Task: estimate the RPBE result for an ordered alloy with Ge on 1 of 2 Si sites in Si [Fd-3m] (neutral SiGe cell of symmetry F-43m).
Answer: average lattice parameter a referred to the host unit cell 5.639 angstrom

Q: What does RPBE give for an ordered alloy with P on 1 of 8 As sites in GaAs [F-43m] (neutral Ga8As7P cell of symmetry F-43m)?
A: The average lattice parameter a referred to the host unit cell is 5.773 angstrom.

Q: What does DFT (r2SCAN) give for an ordered substitutional alloy with Sc occupying 1/4 of the Al sites in AlN [P63mc] (B4 parent lattice, cell formula Al3ScN4, cell symmetry P3m1, total charge 0, layered ordering with complete (0001) planes of Sc)?
A: The average lattice parameter a referred to the host unit cell is 3.194 angstrom, the mean c lattice constant per host cell is 5.133 angstrom and the solute-induced change in volume ΔV per atom of scandium, referenced to the pure matrix is 7.6 Å3.

Q: What does DFT (r2SCAN) give for an ordered substitutional alloy with Al occupying 1/2 of the Ga sites in GaN [P63mc] (B4 parent lattice, cell formula GaAlN2, cell symmetry P3m1, total charge 0, layered ordering with complete (0001) planes of Al)?
A: The average lattice parameter a referred to the host unit cell is 3.144 angstrom, the mean c lattice constant per host cell is 5.096 angstrom and the solute-induced change in volume ΔV per atom of aluminum, referenced to the pure matrix is -2.0 Å3.